First-principles data

Within binary-encounter-Bethe (BEB) theory on G0W0 levels//ωB97X-D3(BJ), gaseous Mg(OEt)2 (name: diethoxomagnesium) (remark: not checked against measurements) is found to have a total cross section for ionization by electron impact at 70 eV of 18.5 Å², a total cross section for ionization by electron impact at 100 eV of 18.1 Å², a total cross section for ionization by electron impact at 200 eV of 14.4 Å², a total cross section for ionization by electron impact at 500 eV of 8.52 Å² and a total cross section for ionization by electron impact at 1000 eV of 5.17 Å².
Within binary-encounter-Bethe (BEB) theory on G0W0 levels//ωB97X-D3(BJ), gaseous COI2 (name: diiodooxocarbon) (remark: not checked against measurements) is found to have a total cross section for ionization by electron impact at 70 eV of 13.4 Å², a total cross section for ionization by electron impact at 100 eV of 12.6 Å², a total cross section for ionization by electron impact at 200 eV of 9.54 Å², a total cross section for ionization by electron impact at 500 eV of 5.41 Å² and a total cross section for ionization by electron impact at 1000 eV of 3.23 Å².
Within binary-encounter-Bethe (BEB) theory on G0W0 levels//ωB97X-D3(BJ), gaseous SbCl3(SMe2) (name: trichloro(dimethyl sulfide)antimony) (remark: not checked against measurements) is found to have a total cross section for ionization by electron impact at 70 eV of 25.4 Å², a total cross section for ionization by electron impact at 100 eV of 24.0 Å², a total cross section for ionization by electron impact at 200 eV of 18.2 Å², a total cross section for ionization by electron impact at 500 eV of 10.3 Å² and a total cross section for ionization by electron impact at 1000 eV of 6.12 Å².
Within binary-encounter-Bethe (BEB) theory on G0W0 levels//ωB97X-D3(BJ), gaseous AlCl(OEt) (name: chloro(ethoxo)aluminium) (remark: not checked against measurements) is found to have a total cross section for ionization by electron impact at 70 eV of 14.0 Å², a total cross section for ionization by electron impact at 100 eV of 13.5 Å², a total cross section for ionization by electron impact at 200 eV of 10.5 Å², a total cross section for ionization by electron impact at 500 eV of 6.12 Å² and a total cross section for ionization by electron impact at 1000 eV of 3.69 Å².
Within binary-encounter-Bethe (BEB) theory on G0W0 levels//ωB97X-D3(BJ), gaseous P(SiH3)3 (name: tris(silyl)phosphine) (remark: not checked against measurements) is found to have a total cross section for ionization by electron impact at 70 eV of 17.8 Å², a total cross section for ionization by electron impact at 100 eV of 16.3 Å², a total cross section for ionization by electron impact at 200 eV of 11.9 Å², a total cross section for ionization by electron impact at 500 eV of 6.51 Å² and a total cross section for ionization by electron impact at 1000 eV of 3.83 Å².
Within binary-encounter-Bethe (BEB) theory on G0W0 levels//ωB97X-D3(BJ), gaseous RhMeCl2 (name: dichloro(methyl)rhodium) (remark: not checked against measurements; a ground state's spin is unsure) is found to have a total cross section for ionization by electron impact at 70 eV of 15.8 Å², a total cross section for ionization by electron impact at 100 eV of 15.3 Å², a total cross section for ionization by electron impact at 200 eV of 12.2 Å², a total cross section for ionization by electron impact at 500 eV of 7.17 Å² and a total cross section for ionization by electron impact at 1000 eV of 4.35 Å².
Within binary-encounter-Bethe (BEB) theory on G0W0 levels//ωB97X-D3(BJ), gaseous BiPh3 (name: triphenylbismuth) (remark: not checked against measurements) is found to have a total cross section for ionization by electron impact at 70 eV of 48.3 Å², a total cross section for ionization by electron impact at 100 eV of 46.2 Å², a total cross section for ionization by electron impact at 200 eV of 35.8 Å², a total cross section for ionization by electron impact at 500 eV of 20.7 Å² and a total cross section for ionization by electron impact at 1000 eV of 12.4 Å².
Within binary-encounter-Bethe (BEB) theory on G0W0 levels//ωB97X-D3(BJ), gaseous BCl2(NMe2) (name: dichloro(dimethylamino)borane) (remark: not checked against measurements) is found to have a total cross section for ionization by electron impact at 70 eV of 16.6 Å², a total cross section for ionization by electron impact at 100 eV of 16.0 Å², a total cross section for ionization by electron impact at 200 eV of 12.6 Å², a total cross section for ionization by electron impact at 500 eV of 7.28 Å² and a total cross section for ionization by electron impact at 1000 eV of 4.39 Å².
gaseous Hf(NMe2)3(OMe) (name: tris(dimethylamido)(methoxo)hafnium) was studied in binary-encounter-Bethe (BEB) theory on G0W0 levels//ωB97X-D3(BJ) (remark: not checked against measurements), where its total cross section for ionization by electron impact at 70 eV equals 36.6 Å², its total cross section for ionization by electron impact at 100 eV equals 35.6 Å², its total cross section for ionization by electron impact at 200 eV equals 28.2 Å², its total cross section for ionization by electron impact at 500 eV equals 16.6 Å² and its total cross section for ionization by electron impact at 1000 eV equals 10.0 Å².
Within binary-encounter-Bethe (BEB) theory on G0W0 levels//ωB97X-D3(BJ), gaseous PtH2 (name: platinum dihydride) (remark: not checked against measurements) is found to have a total cross section for ionization by electron impact at 70 eV of 8.51 Å², a total cross section for ionization by electron impact at 100 eV of 8.20 Å², a total cross section for ionization by electron impact at 200 eV of 6.53 Å², a total cross section for ionization by electron impact at 500 eV of 3.87 Å² and a total cross section for ionization by electron impact at 1000 eV of 2.35 Å².
Within binary-encounter-Bethe (BEB) theory on G0W0 levels//ωB97X-D3(BJ), gaseous Te(SiMe3)F (name: fluoro(trimethylsilyl)tellurium) (remark: not checked against measurements) is found to have a total cross section for ionization by electron impact at 70 eV of 19.1 Å², a total cross section for ionization by electron impact at 100 eV of 18.3 Å², a total cross section for ionization by electron impact at 200 eV of 14.2 Å², a total cross section for ionization by electron impact at 500 eV of 8.22 Å² and a total cross section for ionization by electron impact at 1000 eV of 4.95 Å².
Within binary-encounter-Bethe (BEB) theory on G0W0 levels//ωB97X-D3(BJ), gaseous Ru(allyl)Cl(CO) (name: (allyl)(carbonyl)chlororuthenium) (remark: not checked against measurements) is found to have a total cross section for ionization by electron impact at 70 eV of 20.4 Å², a total cross section for ionization by electron impact at 100 eV of 20.0 Å², a total cross section for ionization by electron impact at 200 eV of 16.0 Å², a total cross section for ionization by electron impact at 500 eV of 9.50 Å² and a total cross section for ionization by electron impact at 1000 eV of 5.78 Å².
Within binary-encounter-Bethe (BEB) theory on Hartree-Fock orbitals with an ωB97M-V threshold, gaseous P(SiMe3)Cl2 (name: dichloro(trimethylsilyl)phosphine) (remark: not checked against measurements) is found to have a total cross section for ionization by electron impact at 70 eV of 21.1 Å², a total cross section for ionization by electron impact at 100 eV of 20.2 Å², a total cross section for ionization by electron impact at 200 eV of 15.6 Å², a total cross section for ionization by electron impact at 500 eV of 8.90 Å² and a total cross section for ionization by electron impact at 1000 eV of 5.33 Å².
gaseous RhCl2(NH2) (name: amidodichlororhodium) was studied in binary-encounter-Bethe (BEB) theory on G0W0 levels//ωB97X-D3(BJ) (remark: not checked against measurements; a ground state's spin is unsure), where its total cross section for ionization by electron impact at 70 eV equals 15.9 Å², its total cross section for ionization by electron impact at 100 eV equals 15.4 Å², its total cross section for ionization by electron impact at 200 eV equals 12.3 Å², its total cross section for ionization by electron impact at 500 eV equals 7.27 Å² and its total cross section for ionization by electron impact at 1000 eV equals 4.41 Å².
Within binary-encounter-Bethe (BEB) theory on G0W0 levels//ωB97X-D3(BJ), gaseous WCl5(OH2) (name: aquapentachlorotungsten) (remark: not checked against measurements) is found to have a total cross section for ionization by electron impact at 70 eV of 25.0 Å², a total cross section for ionization by electron impact at 100 eV of 24.0 Å², a total cross section for ionization by electron impact at 200 eV of 18.7 Å², a total cross section for ionization by electron impact at 500 eV of 10.8 Å² and a total cross section for ionization by electron impact at 1000 eV of 6.49 Å².
Within binary-encounter-Bethe (BEB) theory on G0W0 levels//ωB97X-D3(BJ), gaseous SiCl2(thf) (name: dichloro(tetrahydrofuran)silicon) (remark: not checked against measurements) is found to have a total cross section for ionization by electron impact at 70 eV of 22.9 Å², a total cross section for ionization by electron impact at 100 eV of 22.0 Å², a total cross section for ionization by electron impact at 200 eV of 17.2 Å², a total cross section for ionization by electron impact at 500 eV of 9.93 Å² and a total cross section for ionization by electron impact at 1000 eV of 5.98 Å².